Simulation summary

OFR2 predicts that Ti3Ag (Pm-3n) (-1% biaxial strain in the (001) plane) has a N(E) within ~0.2 eV of E_F of 1.125 states/eV per atom, an energy difference ΔE with respect to the unstrained lattice of 3.086 meV/atom and an average in-plane stress (tensile positive) of -2.691 GPa.
mBEEF gives AuAg (P-6m2) a N(E) within ~0.2 eV of E_F of 0.227 states/eV per atom and an average Fermi velocity of 12.44 10⁵ m/s.
LDA predicts that BaSr (Cmmm) has a N(E) within ~0.2 eV of E_F of 1.110 states/eV per atom and an average Fermi velocity of 3.379 10⁵ m/s.
r2SCAN gives Sr₂NiP (Amm2) a N(E) within ~0.2 eV of E_F of 0.721 states/eV per atom, an average Fermi velocity of 2.339 10⁵ m/s, a direction-averaged ω_p of 2.464 eV and a ρ × λ (directional average) of 23.26 10⁻¹⁶ Ω m².
PBEsol gives NbRh3 (Pm-3m) (+1.5% biaxial strain in the (110) plane) a N(E) within ~0.2 eV of E_F of 0.575 states/eV per atom, an average Fermi velocity of 5.146 10⁵ m/s, an energy difference ΔE with respect to the unstrained lattice of 11.36 meV/atom and an average in-plane stress (tensile positive) of 8.329 GPa.
r2SCAN+rVV10 gives SrNiLiGa (R3m) a N(E) within ~0.2 eV of E_F of 0.634 states/eV per atom and an average Fermi velocity of 4.299 10⁵ m/s.
rVV10 gives Re₂SSeTe₂ (R3m) a N(E) within ~0.2 eV of E_F of 0.900 states/eV per atom, a degree of spin polarisation around E_F of 29.83 % and a highest spin magnetic moment among all atomic sites of 0.571 μ_B.
r2SCAN+D3(BJ) predicts that Li₃Ga (Fm-3m) (at 3 GPa) has a N(E) within ~0.2 eV of E_F of 0.347 states/eV per atom and an average Fermi velocity of 8.986 10⁵ m/s.